{"formula": "NbGa7Sb8", "sg": "F-43m", "xc": "r2SCAN", "volume [Å^3/atom]": 29.5}
{"formula": "Mg6Al2O9", "sg": "P-31m", "xc": "r2SCAN", "net magnetization [μB/atom]": 0.00}
{"formula": "Cs2S4O13", "sg": "C2/c", "xc": "HSE06", "computed lowest direct bandgap [eV]": 6.94}
{"formula": "AgTaO3", "sg": "R-3", "xc": "HSE06", "computed energy gap [eV]": 3.89}
{"formula": "CaTiTeO6", "sg": "P2_1", "xc": "r2SCAN", "shear modulus of elasticity [GPa]": 72.6, "Young's modulus (Y) [GPa]": 184}
{"formula": "ScAsS(101) surface", "sg": "P4/nmm", "xc": "r²SCAN+rVV10", "surface energy σ [J/m^2]": 0.79}
{"formula": "Cd6Te5S", "sg": "Cm", "xc": "DD-r²SCANH with spin-orbit coupling", "energy by which the lowest direct gap exceeds the band gap with the DD-r2SCANH functional [eV]": 0.00}
{"formula": "TlLu7Ge4O20", "sg": "P1", "xc": "HSE06", "computed energy gap [eV]": 3.93}